PBE+U run on GdPt2Si (Pnma) finished: mean atomic volume = 18.1 Å^3/atom
PBEsol run on orthorhombic Ta2NbSi6 (C222), uniaxial strain ∥ [010]: +2.4% finished: mean atomic volume = 14.6 Å^3/atom